Computed values

* the reaction Mo(CH2CHCH2)Cp(CO)2* → Mo(CH2CHCH)Cp(CO)2* + H* on Mo(110) precovered with 4.6 O per nm², 1.75 nm² cell: optB88-vdW//rev-vdW-DF2 (remark: the same calculation in rev-vdW-DF2 missed its lab check on clean surfaces' barriers) intrinsic activation energy of the surface step, from the adsorbed reactant 0.53 eV, change in transition-state energy from the clean surface, with both energies relative to the gas 0.17 eV
* elementary step RhCl(PF3)2* → RhCl(PF3)* + PF3* on Rh(211) at an Cl precoverage of 5.6 nm⁻², 1.78 nm² cell: RPBE//rev-vdW-DF2 (remark: a bond is so stretched that an adsorbate may be little more than its pieces; an adsorbed state may be short-lived; it may split as it lands) intrinsic activation energy of the surface step, from the adsorbed reactant 0.05 eV